Calculated properties

B2GP-PLYP-D3(BJ)//ωB97X-D3(BJ) run on gas-phase electron-impact dissociative ionization SiH2(NCO) + e⁻ → H⁺ + SiH(NCO) + 2e⁻ (remark: not checked against measurements) finished: reaction threshold energy from thermochemistry at 0 K = 16.11 eV
CCSD(T)//ωB97X-D3(BJ) run on the gas-phase dissociative ionization e⁻ + MoO2FCl → MoO2F + Cl⁺ + 2 e⁻ (remark: not checked against measurements; some of this molecule's thresholds have a large triples correction) finished: reaction threshold energy from thermochemistry at 0 K = 17.13 eV
CCSD(T)//ωB97X-D3(BJ) run on the gas-phase dissociative electron attachment e⁻ + Hdmpd → (CH3)2CCHCCH2 + CH3⁻, parent molecule: 2,4-dimethyl-1,3-pentadiene (remark: not checked against measurements) finished: reaction threshold energy from thermochemistry at 0 K = 3.68 eV
CCSD(T)//ωB97X-D3(BJ) run on the gas-phase dissociative electron attachment e⁻ + CFClBr → CFCl⁻ + Br (remark: not checked against measurements) finished: reaction threshold energy from thermochemistry at 0 K = 0.77 eV
ωB97M-V//ωB97X-D3(BJ) run on gas-phase electron-impact dissociative ionization BHI + e⁻ → I⁺ + BH + 2e⁻ (remark: not checked against measurements) finished: reaction threshold energy from thermochemistry at 0 K = 12.98 eV
r2SCAN-D4//ωB97X-D3(BJ) run on gas-phase dissociative ionization e⁻ + Ta(NtBu)Br → TaBr + NtBu⁺ (rearranged) + 2 e⁻ (remark: not checked against measurements; includes a large, rough spin-orbit shift; a ground state's spin is unsure) finished: reaction threshold energy from thermochemistry at 0 K = 12.06 eV
CCSD(T)//ωB97X-D3(BJ) run on the gas-phase dissociative ionization e⁻ + CF3CHF → CF3CF⁺ + H + 2 e⁻, parent molecule: 1,2,2,2-tetrafluoroethyl radical (remark: not checked against measurements) finished: reaction threshold energy from thermochemistry at 0 K = 14.53 eV
PBE0-D3(BJ)//ωB97X-D3(BJ) run on gas-phase negative ion formation via e⁻ + CHClBr2 → CHBr2⁻ + Cl (remark: not checked against measurements) finished: reaction threshold energy from thermochemistry at 0 K = 1.58 eV